r2SCAN gives In3AlN4 (space group Cm) an optical permittivity ε_opt of 6.76, a lowest zone-centre optical mode frequency of 92 1/cm, a maximum zone-center phonon frequency with LO-TO splitting of 699 1/cm and a mean infrared-active phonon frequency of 456 1/cm. G0W0 from r²SCAN, with spin-orbit coupling where it matters, at 300 K predicts that Zn2GeSiP4 (space group I-4) has an electron DOS effective mass (G0W0) of 0.97 mₑ. r2SCAN predicts that Zr6RuO (space group R-3) has a ratio of the two largest principal plasma energies (smaller/larger) of 1, a solar absorptance αs (flat surface) of 40 %, a light transmittance τv of a layer of thickness 10 nm under daylight illumination of 20 %, a LSPR quality factor −ε′/ε″ (λ = 633 nm) of 0.06, a reflectance R at λ = 633 nm of 57 % and a polarization contrast in reflectance at 633 nm of 2 points. strained cells' stresses (r²SCAN+rVV10) predicts that BiSbTe3 (space group R3m) has a longitudinal modulus CL as entered in AMSET of 56 GPa. B3LYP predicts that CaBeSn2P4 (space group I-4) has a ΔEf of -0.37 eV/atom. r2SCAN predicts that Y4Ni2InB6 (space group R-3m) has a volume per atom of 14.4 Å3/atom. r2SCAN gives SrMgAg2 (space group P6_3/mmc) a B0 of 35 GPa. a fit to the RPA's screening (on r²SCAN's bands) gives LiNbF6 (space group R-3) a reciprocal screening length of 1.40 Å⁻¹. G0W0 from r²SCAN predicts that Co2Ga2Ge (space group P-3m1) has a τe at 2 eV (G₀W₀) of 7.2 fs, a G0W0 electron inelastic mean free path at 2 eV of 4.3 nm, a G0W0 electron inelastic mean free path at 5 eV of 2.3 nm, a G0W0 quasiparticle lifetime of holes 2 eV below the Fermi level of 2.3 fs and an inelastic scattering length of holes at 2 eV in the G0W0 approximation of 0.4 nm. Boltzmann equation in r²SCAN+U gives CoSn(PO4)2 (space group C2/m) (temperature: 300, grain: 50) (remark: without scattering by spins) a r2SCAN+U BTE lattice thermal conductivity κ_lat at 300 K, averaged over x, y and z of 7.15 W/mK, a r2SCAN+U BTE phonon thermal conductivity κph in the direction of poorest heat conduction at 300 K of 4.23 W/mK, a κ_lat anisotropy ratio (max/min) at 300 K from BTE calculations using r2SCAN with a Hubbard U correction of 2.09 and a mean phonon thermal conductivity κph at 300 K and 50 nm grain size calculated using r2SCAN with a Hubbard U correction of 4.1 W/mK. the Bethe-Salpeter equation for an X-ray absorption spectrum (on r²SCAN's bands) predicts that Zn3BeS4 (space group R3m) (remark: at one of S's 4 sites) has a σ_abs at the first S K-edge XAS peak (BSE) of 0.30 Mb. PBEsol predicts that TiNbB4 (space group Immm) has a bulk resistivity at room temperature of 5.4 μΩ-cm. r²SCAN+rVV10 predicts that the (201) surface of L10 MnGa (space group P4/mmm) has a surface energy σ of 1.64 J/m². r2SCAN gives TaVB3 (space group Cmcm) a B0 of 293 GPa. r2SCAN predicts that PdAu4In2 (space group Cmmm) has a ρph(300 K) along the best-conducting direction (r2SCAN) of 14.25 μΩ-cm, a maximum-to-minimum directional resistivity ratio from the r²SCAN functional of 1.34, a phonon contribution to the resistivity at 77 K (Ziman formula, r2SCAN meta-GGA) of 3.55 μΩ-cm, a r2SCAN phonon-limited TCR at 300 K of 0.340 % per K, a r2SCAN Drude scattering time τ at 300 K of 8.8 fs and a Drude plasma frequency calculated with r2SCAN of 5.95 eV. r2SCAN gives a (001) slab of LiMg3Ga3 (space group C2/m) a work function of 3.70 eV.